First-principles data

Formula & Space group & observed & Theory & Crystal density [g/cm³] & Energy above the lowest-energy combination of other phases [meV per atom] \\
\hline
FeO & #142 & FeO (wüstite, Fm-3m): density = 5.7 g/cm³ & r2SCAN+U & 4.95 & 63 \\